Simulation summary

PBE+D3 gives monoclinic Mo2S3 in P2_1/m a formation energy from the elements of -0.8 eV per atom. Measurements on it find a formation enthalpy of -0.8846 eV/atom (298 K). BEEF-vdW gives cubic CoSe2 a Co spin moment of 0.96 μ_B. revTPSS predicts that orthorhombic La3Ni in Pnma has an a-axis length of 7.079 Å, a b-axis length of 10.069 Å and a length of lattice vector c of 6.503 Å. HSE06+D3 predicts that HoFeO3 perovskite (remark: in its own antiferromagnetic order; 4f moments left out) has a net magnetization of 0.0 μ_B/atom. Experimentally, it has a saturation moment per atom of 0.0082 μB (orthoferrite, in a saturating field, weak ferromagnetic moment of canted antiferromagnet). HSE predicts that C14 Laves phase NbFe2 has a Nb spin moment of 0.58 μ_B and a Fe spin moment of 3.09 μ_B. r²SCAN+U, with HSE06's ε∞ predicts that MgFe2O4 in Imma has a static dielectric constant κ of 13. In experiments on MgFe2O4 (spinel, Fd-3m), the static permittivity is 9.66 (real part at 4.55 GHz). vdW-DF2 gives MoBr3 in Pmmn (remark: in its own antiferromagnetic order) a net magnetization of 0.0 μ_B/atom. r²SCAN+D4 gives trigonal Li2ZrF6 a formation energy from the elements of -3.7 eV per atom.